Computed values

When rhombohedral manganese orthotellurate (Mn3TeO6) in R-3, no. 148 is calculated with DFT-r2SCAN, the elastic shear modulus is 49 GPa and the modulus of elasticity in tension is 130 GPa.
We ran HSEsol on tetragonal Mg8Hg8Zn15SnSe32 in P-4, no. 81 and found that its magnetic moment per atom is 0.00 μB/atom.